Computed values

| crystal | case | functional | remark | lower bound on log10 of the ratio of uptake rates, Cu(111) to SiOCH, at 150 °C | lower bound on log10 of the ratio of uptake rates, Cu(111) to SiOCH, at 250 °C | lower bound on log10 of the ratio of uptake rates, Cu(111) to SiOCH, at 350 °C | upper limit of log10(R_Cu(111)/R_SiOCH) for uptake at 150 °C | upper limit of log10(R_Cu(111)/R_SiOCH) for uptake at 250 °C | upper limit of log10(R_Cu(111)/R_SiOCH) for uptake at 350 °C |
|---|---|---|---|---|---|---|---|---|---|
| bare Cu(111) versus methylated amorphous SiO2 (a model of SiOCH), with 2.8 Si-CH3 and 1.4 OH per nm² | initial uptake of dicarbonyl(cyclopentadienyl)(ethyl)ruthenium after the inhibitor bis(dimethylamino)dimethylsilane (100 Pa; a layer with a one-molecule gap in each cell wherever it stays, which leaves SiOCH with none), precursor at 10 Pa | transition-state theory on r2SCAN+rVV10 (no better than guessing on published processes) | this method missed its lab check on sticking probabilities; first steps on ideal surfaces, not a film's selectivity; one patch of a glass that a learned potential made; the limits are for a further step that takes 1 s or no time; the slab may have a lower form; this approach missed its lab check on selectivity; uptake on Cu(111) may be too low | 10.4 | 5.3 | 3.7 | 15.0 | 12.2 | 10.0 |